{"formula": "KRhTe2", "sg": "P-3m1", "xc": "rev-vdW-DF2", "single-crystal elastic constant C13 [GPa]": 24.80, "single-crystal elastic constant C33 [GPa]": 57.29, "single-crystal elastic constant C44 [GPa]": 22.94, "ν_VRH": 0.257, "longitudinal sound velocity vl (polycrystalline) [km/s]": 3.638, "transverse sound velocity vt of the polycrystalline aggregate [km/s]": 2.079}
{"formula": "BaVNiAs2", "sg": "I-4m2", "xc": "PBEsol", "single-crystal elastic constant C13 [GPa]": 54.07, "single-crystal elastic constant C33 [GPa]": 93.61, "single-crystal elastic constant C44 [GPa]": 40.32, "largest atomic spin magnetic moment [μ_B]": 1.059, "ν_VRH": 0.277, "longitudinal sound velocity vl (polycrystalline) [km/s]": 4.372}
{"formula": "FePb2O2F2", "sg": "I4/mmm, no. 139", "xc": "PBEsol", "single-crystal elastic constant C13 [GPa]": 75.88, "single-crystal elastic constant C33 [GPa]": 148.2, "single-crystal elastic constant C44 [GPa]": 32.98, "largest atomic spin magnetic moment [μ_B]": 2.768, "ν_VRH": 0.336, "longitudinal sound velocity vl (polycrystalline) [km/s]": 4.045}
{"formula": "ordered Mg0.5Cd0.25Zn0.25Se", "sg": "P-4m2, no. 115", "xc": "PBEsol", "single-crystal elastic constant C13 [GPa]": 45.39, "single-crystal elastic constant C33 [GPa]": 66.89, "single-crystal elastic constant C44 [GPa]": 23.46, "ν_VRH": 0.352, "longitudinal sound velocity vl (polycrystalline) [km/s]": 4.137, "transverse sound velocity vt of the polycrystalline aggregate [km/s]": 1.976}
{"formula": "Ba2SH2", "sg": "P-3m1, no. 164", "xc": "LDA", "single-crystal elastic constant C13 [GPa]": 28.41, "single-crystal elastic constant C33 [GPa]": 65.97, "single-crystal elastic constant C44 [GPa]": 22.37, "ν_VRH": 0.281, "longitudinal sound velocity vl (polycrystalline) [km/s]": 4.000, "transverse sound velocity vt of the polycrystalline aggregate [km/s]": 2.208}
{"formula": "ZnCaSe2", "sg": "R-3m, no. 166", "xc": "HSE06", "single-crystal elastic constant C13 [GPa]": 38.70, "single-crystal elastic constant C33 [GPa]": 110.9, "single-crystal elastic constant C44 [GPa]": 21.63, "ν_VRH": 0.377, "longitudinal sound velocity vl (polycrystalline) [km/s]": 4.171, "transverse sound velocity vt of the polycrystalline aggregate [km/s]": 1.852}
{"formula": "Co2RuW", "sg": "P4/mmm, no. 123", "xc": "r2SCAN", "single-crystal elastic constant C13 [GPa]": 206.2, "single-crystal elastic constant C33 [GPa]": 485.0, "single-crystal elastic constant C44 [GPa]": 222.8, "ν_VRH": 0.262, "longitudinal sound velocity vl (polycrystalline) [km/s]": 6.339, "transverse sound velocity vt of the polycrystalline aggregate [km/s]": 3.600}
{"formula": "Sc2SbAsO6", "sg": "R3m, no. 160", "xc": "PBEsol", "single-crystal elastic constant C13 [GPa]": 49.46, "single-crystal elastic constant C33 [GPa]": 98.09, "single-crystal elastic constant C44 [GPa]": 22.58, "ν_VRH": 0.338, "longitudinal sound velocity vl (polycrystalline) [km/s]": 5.459, "transverse sound velocity vt of the polycrystalline aggregate [km/s]": 2.701}
{"formula": "Sc2SeP", "sg": "R-3m, no. 166", "xc": "HSE06", "single-crystal elastic constant C13 [GPa]": 58.40, "single-crystal elastic constant C33 [GPa]": 166.1, "single-crystal elastic constant C44 [GPa]": 76.63, "ν_VRH": 0.217, "longitudinal sound velocity vl (polycrystalline) [km/s]": 6.563, "transverse sound velocity vt of the polycrystalline aggregate [km/s]": 3.943}
{"formula": "ordered Cs0.5Rb0.5KSe", "sg": "P4mm, no. 99", "xc": "PBEsol", "single-crystal elastic constant C13 [GPa]": 12.65, "single-crystal elastic constant C33 [GPa]": 29.54, "single-crystal elastic constant C44 [GPa]": 5.00, "ν_VRH": 0.318, "longitudinal sound velocity vl (polycrystalline) [km/s]": 2.701, "transverse sound velocity vt of the polycrystalline aggregate [km/s]": 1.396}
{"formula": "Ga2CrSe4", "sg": "P-3m1, no. 164", "xc": "rVV10", "single-crystal elastic constant C13 [GPa]": 20.01, "single-crystal elastic constant C33 [GPa]": 61.78, "single-crystal elastic constant C44 [GPa]": 8.61, "largest atomic spin magnetic moment [μ_B]": 3.368, "ν_VRH": 0.345}
{"formula": "HgZn5S6", "sg": "P3m1", "xc": "PBEsol", "single-crystal elastic constant C13 [GPa]": 47.77, "single-crystal elastic constant C33 [GPa]": 141.3, "single-crystal elastic constant C44 [GPa]": 25.71, "ν_VRH": 0.323, "longitudinal sound velocity vl (polycrystalline) [km/s]": 4.802, "transverse sound velocity vt of the polycrystalline aggregate [km/s]": 2.454}
{"formula": "indium orthoarsenate (InAsO4)", "sg": "I41/amd, no. 141", "xc": "PBEsol", "single-crystal elastic constant C13 [GPa]": 115.5, "single-crystal elastic constant C33 [GPa]": 351.2, "single-crystal elastic constant C44 [GPa]": 59.70, "ν_VRH": 0.326, "longitudinal sound velocity vl (polycrystalline) [km/s]": 6.059, "transverse sound velocity vt of the polycrystalline aggregate [km/s]": 3.077}
{"formula": "V2HfS3Se3", "sg": "P3m1, no. 156", "xc": "rVV10", "single-crystal elastic constant C13 [GPa]": 18.30, "single-crystal elastic constant C33 [GPa]": 41.80, "single-crystal elastic constant C44 [GPa]": 13.15, "largest atomic spin magnetic moment [μ_B]": 1.149, "ν_VRH": 0.268}
{"formula": "InCd2LiS4", "sg": "I-42m, no. 121", "xc": "PBEsol", "single-crystal elastic constant C13 [GPa]": 42.73, "single-crystal elastic constant C33 [GPa]": 62.65, "single-crystal elastic constant C44 [GPa]": 25.49, "ν_VRH": 0.345, "longitudinal sound velocity vl (polycrystalline) [km/s]": 4.103, "transverse sound velocity vt of the polycrystalline aggregate [km/s]": 1.997}
{"formula": "ordered Sc0.5In0.5N", "sg": "R-3m, no. 166", "xc": "PBEsol", "single-crystal elastic constant C13 [GPa]": 102.0, "single-crystal elastic constant C33 [GPa]": 359.6, "single-crystal elastic constant C44 [GPa]": 85.10, "ν_VRH": 0.264, "longitudinal sound velocity vl (polycrystalline) [km/s]": 7.213, "transverse sound velocity vt of the polycrystalline aggregate [km/s]": 4.084}
{"formula": "CuAgBaSi", "sg": "R3m, no. 160", "xc": "PBEsol", "single-crystal elastic constant C13 [GPa]": 30.68, "single-crystal elastic constant C33 [GPa]": 86.44, "single-crystal elastic constant C44 [GPa]": 14.87, "ħω_p (directional average) [eV]": 4.586, "ωp (basal plane) [eV]": 5.223, "c-axis Drude plasma frequency [eV]": 2.923}
{"formula": "BeMgGeSiAs4", "sg": "I-4, no. 82", "xc": "HSE06", "single-crystal elastic constant C13 [GPa]": 51.83, "single-crystal elastic constant C33 [GPa]": 113.5, "single-crystal elastic constant C44 [GPa]": 52.79, "ν_VRH": 0.255, "longitudinal sound velocity vl (polycrystalline) [km/s]": 5.507, "transverse sound velocity vt of the polycrystalline aggregate [km/s]": 3.158}
{"formula": "YInSc3N5", "sg": "R3m, no. 160", "xc": "PBEsol", "single-crystal elastic constant C13 [GPa]": 98.47, "single-crystal elastic constant C33 [GPa]": 383.4, "single-crystal elastic constant C44 [GPa]": 114.0, "ν_VRH": 0.231, "longitudinal sound velocity vl (polycrystalline) [km/s]": 8.064, "transverse sound velocity vt of the polycrystalline aggregate [km/s]": 4.767}
{"formula": "Nb2FeSr3O9", "sg": "P-3m1, no. 164", "xc": "PBEsol", "single-crystal elastic constant C13 [GPa]": 112.4, "single-crystal elastic constant C33 [GPa]": 270.0, "single-crystal elastic constant C44 [GPa]": 76.87, "largest atomic spin magnetic moment [μ_B]": 3.574, "ν_VRH": 0.296, "longitudinal sound velocity vl (polycrystalline) [km/s]": 6.875}
{"formula": "GaCd2AgSe4", "sg": "I-42m, no. 121", "xc": "r2SCAN", "single-crystal elastic constant C13 [GPa]": 48.16, "single-crystal elastic constant C33 [GPa]": 65.15, "single-crystal elastic constant C44 [GPa]": 23.36, "ν_VRH": 0.361, "longitudinal sound velocity vl (polycrystalline) [km/s]": 3.728, "transverse sound velocity vt of the polycrystalline aggregate [km/s]": 1.736}
{"formula": "CuAgTi2", "sg": "P4mm, no. 99", "xc": "HSE06", "single-crystal elastic constant C13 [GPa]": 110.9, "single-crystal elastic constant C33 [GPa]": 165.1, "single-crystal elastic constant C44 [GPa]": 82.01, "ν_VRH": 0.303, "longitudinal sound velocity vl (polycrystalline) [km/s]": 5.454, "transverse sound velocity vt of the polycrystalline aggregate [km/s]": 2.897}
{"formula": "KBeSb", "sg": "P-6m2", "xc": "AM05", "single-crystal elastic constant C13 [GPa]": 4.82, "single-crystal elastic constant C33 [GPa]": 45.87, "single-crystal elastic constant C44 [GPa]": 12.51, "ν_VRH": 0.207, "longitudinal sound velocity vl (polycrystalline) [km/s]": 4.274, "transverse sound velocity vt of the polycrystalline aggregate [km/s]": 2.598}
{"formula": "CuAgRb2Te2", "sg": "P-6m2, no. 187", "xc": "PBEsol", "single-crystal elastic constant C13 [GPa]": 11.21, "single-crystal elastic constant C33 [GPa]": 32.22, "single-crystal elastic constant C44 [GPa]": 12.62, "ν_VRH": 0.259, "longitudinal sound velocity vl (polycrystalline) [km/s]": 3.159, "transverse sound velocity vt of the polycrystalline aggregate [km/s]": 1.802}